DFT results

* TaNiBa4O8 (Cmmm): B3PW91 largest on-site spin moment 0.992 μ_B
* BaFe2Sb4O14 (C2/c): r²SCAN largest on-site spin moment 4.094 μ_B